DFT results

Compound, Symmetry, Theory, Result
SiGe₅O₁₂, P1, DFT (PBEsol), highest phonon frequency at q = 0 for the cell used in the calculation 1017 1/cm; ΔE_mix vs. C2/c SiO₂ and C2/c GeO₂ 5.978 meV per atom
Cs₂Na₂HgP₂, R3̄m, r2SCAN meta-GGA, V/N 36.0 Å3/atom